Computed values

At the HSE06 level, C on Si's site near the interface of nitrided SiO2 on the polar faces of 4H-SiC (1.1 Å into the 4H-SiC from interface 2, the C face, (000-1), of 4H-SiC against nitrided SiO2, at a site bonded to 2 C + 2 N) (remark: one site in one model; includes a wider rearrangement of the stack; this method missed its lab check) shows a disproportionation energy U_eff for 2 D^q → D^(q+1) + D^(q−1), q = -1 of 0.56 eV.